Calculated properties

compound  symmetry  method  remark  formation energy [eV atom⁻¹]
trigonal AlTaN2  P3m1, #156  r2SCAN  -  -1.04
BaPbSrCaTe4  P2/m  MACE-MPA-0 (machine-learned potential)  -  -1.39
rhombohedral Sc2AsTe  R-3m, #166  HSE06  doubtful: it includes the strain energy of another functional's geometry  -1.51
monoclinic Au6PdCo2  C2/m, #12  r2SCAN  -  0.05